First-principles data

At the optB88-vdW//rev-vdW-DF2 level, the MoSi₂(101̄1) surface reaction CH₂CHCHCH₂* → CH₂CHCHCH* + H* (hexagonal crystal structure, Si-terminated slab) (remark: not checked against measurements) shows a surface reaction energy ΔE, each adsorbate in its own cell of -0.14 eV.
At the PBEsol on HSE06 geometries level, Co on Ge's site in rutile GeO2 (P42/mnm) (charge 0, spin 1/2, about D2h symmetry, nucleus: O with 3 Ge at 1.88 to 1.91 Å, 3.92 Å from the atom with the most spin, mean of 8 alike) shows an isotropic hyperfine interaction with the oxygen-17 nucleus of -0.16 MHz, an anisotropic ¹⁷O hyperfine coupling constant b (A∥ = a + 2b) of -0.65 MHz, a quadrupolar coupling constant χ of oxygen-17 of 7.79 MHz and a net unpaired spin inside the atomic Voronoi polyhedron of 0.003 electrons.
According to PBEsol, a free-standing (111) nanofilm (thickness 3 nm) of Co (Fm3̄m, #225) (15 atomic layers thick, [101̄] transport at 300 K, states projected onto atom-centered spheres) has a fraction of the ballistic conductance carried by layer 7 from the top of 7.2 % and a fraction of the ballistic conductance carried by layer 8 from the top of 6.6 %.
According to r2SCAN ΔSCF on r2SCAN+rVV10 geometries, an N atom (bonded to 3 C, and to Zr of the surface) of intact adsorbed NMe3 on hydroxylated monoclinic ZrO₂ (1̄11) facet with 4.5 μ-OH groups per nm² (surface coverage 0.75 nm⁻²) (remark: not checked against measurements) has a core-level N 1s binding-energy shift (relative to N bonded to 3 C in gaseous NMe3) of -0.26 eV, an initial-state part of the N 1s shift (relative to N bonded to 3 C in gaseous NMe3) of 1.26 eV and a final-state (screening) part of the N 1s shift (relative to N bonded to 3 C in gaseous NMe3) of -1.52 eV.
At the r2SCAN+rVV10 level, a shorted capacitor of wurtzite Al0.67Sc0.33N (0001) between Ti-ended TiN(111) electrodes (8 cation planes thick, ordered alloy with zigzag chains of the rarer cation, rock-salt TiN strained to fit the film, single domain, with Y in place of all the outermost cations at its top interface, polarized away from the top interface) (remark: the same calculation in HSE06 missed its lab check; the electrode is strained by up to 5.6%; carriers spilled into the film in r2SCAN+rVV10, so barriers and fields reflect a pinned band edge, not the interface) shows an n-type SBH (polarization away from the interface) of -0.75 eV, a Schottky barrier for electrons Φ_Bn (P toward the contact) of 1.91 eV, an E_F − E_V at the interface that the polarisation points away from of 4.27 eV and a hole SBH at the interface on the head side of the polarization vector of 1.62 eV.
According to r2SCAN + one-dimensional multiphonon theory with HSE06 coupling, H in an interstitial position neighboring Fe replacing Ga (Hᵢ–Fe_Ga) in monoclinic Ga₂O₃ (on Ga bonded to 6 O at 2.00 Å on average, magnetization 4 μB per cell at charge +2 and 5 μB per cell at charge +1) (remark: the pair isn't bound at some charges; the host also self-traps holes; from an extrapolated curve; the repulsion is overstated; such values missed their lab check badly, and real capture can be far faster) has a hole capture cross section by direct multiphonon emission at 300 K for the defect in charge state +1 of 1.5e-22 cm².
At the rev-vdW-DF2 level, gaseous Cd(C12H28NP2Te2)2 (C12H28NP2Te2 has SMILES CC(C)P(=[Te])(N=P([Te-])(C(C)C)C(C)C)C(C)C) (from the crystal, s.g. P1̄, 4 f.u./primitive cell) shows a total dipole moment of 0.04 D and an average Cd–Te bond length of 2.847 Å.
According to PBEsol on HSE06 geometries, Sc on Mg's site next to a vacancy of Mg in MgO (Fm-3m) (charge 0, spin 1/2, about Cs symmetry, nucleus: O with 6 Mg at 2.08 to 2.14 Å, 2.94 Å from the atom with the most spin, mean of 2 alike) (remark: HSE06, which gave the structure, may spread the hole too far) has an isotropic hyperfine interaction with the oxygen-17 nucleus of -1.15 MHz, an anisotropic ¹⁷O hyperfine coupling constant b (A∥ = a + 2b) of -5.91 MHz, a quadrupolar coupling constant χ of oxygen-17 of -0.70 MHz and a net unpaired spin inside the atomic Voronoi polyhedron of 0.037 electrons.